Simulation summary

| Formula | Space group | System | Method | Remark | Result |
|---|---|---|---|---|---|
| BaPd2Sb2 | I4/mmm | +2.4% uniaxial strain along [100] | MS-B86bl | - | V/N 25.1 Å³/atom |
| YSc6InN8 | C2/m | +3% biaxial strain in (001), no Poisson relaxation | r²SCAN | doubtful: two programs disagree under PBEsol | strain energy Es 29.46 meV atom⁻¹ |
| Ti2RuNi2Ag5 | P4/mmm | - | PBEsol | - | V/N 14.8 Å³/atom |
| HRhS2 | Pmn21 | - | r2SCAN+D3(BJ) | - | electron effective mass 0.34 m₀ |
| Co6NiTa2Ti2 | P3m1 | - | MACE-MPA-0 (machine-learned potential) | - | elastic stiffness coefficient c44 38.67 GPa; isotropic Poisson ratio (VRH) 0.371; polycrystalline longitudinal sound velocity 5.295 km/s; polycrystalline transverse sound velocity 2.398 km/s; θD^el 341.9 K |
| Sc4IrCo3 | P4/mmm | - | PBEsol | - | ρ_calc 7.603 g/cm^3; mean nearest-neighbor separation 2.682 Å; a-axis length 3.109 Å; lattice constant c 12.40 Å; mean distance between the iridium site and the 8 closest atoms 2.737 Å |
| Pu3Sn | P4mm | +1.5% isotropic strain within the (100) plane | r²SCAN | - | density of states within about 0.4 eV of the Fermi energy 1.808 states/eV per atom; max. atomic spin moment ms 5.459 Bohr magnetons; strain energy Es 1.496 meV atom⁻¹; mean biaxial stress (tension positive) 1.016 GPa |
| Pt5Ni4Ag | P4/mmm | - | r2SCAN+rVV10 | - | calculated band gap 0.00 eV |